Calculated properties

(0001)-oriented hcp Cd surface, 15.9 Å thick film; DFT (PBEsol) (remark: doubtful: the k-mesh, or the interpolation on it, may be too coarse); work function 4.03 eV [experiment: Cd (P63/mmc): work function 4.1 eV (value at 0 K)]
ordered AlP0.5Sb0.5 (P3m1); DFT (PBEsol); computed widest gap near the Fermi level 0.229 eV; computed gap between filled and empty levels 0.229 eV
(11-20)-oriented Si3GeSn2 surface (P3m1), H-terminated 8.2 Å slab; r2SCAN meta-GGA; surface energy relative to the bulk and H2 molecules 0.002 J/m²
NbWTi2O8 (Cmmm), neutral O vacancy (next to 1 Nb, 1 Ti and 1 W), 24-site supercell, all Δμ = 0 relative to the elemental phases; DFT (PBEsol); formation energy 5.43 eV
(10-10)-oriented MnNiTe2 surface (P-3m1), 7.0 Å thick film; WC; density of states within about 0.2 eV of the Fermi level 0.646 states/eV per atom; spin polarisation near the Fermi level 19.42 %; largest spin moment on one atom 3.979 μB
(010)-oriented MnP-type PdSi surface (Pnma), 6.9 Å thick film; DFT-LDA; work function 4.79 eV
InAlGaSbAs2 (C2); DFT-LDA (remark: doubtful: it includes the strain energy of another functional's geometry); formation energy -0.22 eV/atom
SrMn2As2 (P-3m1), Al substituting for As, 1 in 12; r2SCAN meta-GGA (remark: not the ground state; doubtful: it includes the strain energy of another functional's geometry); substitution energy 2.24 eV
TaIrSi (Pnma), Fe-for-Ir substitution, substituted fraction x = 1/8; MS2; density of states within about 0.4 eV of the Fermi level 0.349 states/eV per atom
γ-InSe (R3m), neutral Se vacancy (site 1 of 2), under -0.5% of biaxial strain in the (0001) plane, 28-atom cell; PBE+D3(BJ); mean outward shift of the defect site's first shell of neighbours -0.332 Å; largest shift of a host atom 0.379 Å
(001)-oriented rock-salt CdS surface, 13.6 Å thick film; HSE06 hybrid DFT; electron affinity 4.64 eV [experiment: CdS (P63mc): electron affinity 4.5 eV]
TiTaGe2Si2 (C2); r2SCAN meta-GGA; formation energy -0.36 eV/atom